[a learned potential, on a structure that the potential relaxed and DFT didn't] SiPN₃ (space group No. 4): volume of the MLFF-optimized structure without DFT optimization = 11.05 Å^3/atom, formation energy from a machine-learning potential on its own relaxed structure without DFT relaxation = -0.745 eV per atom, MLIP energy above competing phases (MLIP-relaxed structure, no DFT relaxation) = 8 meV/atom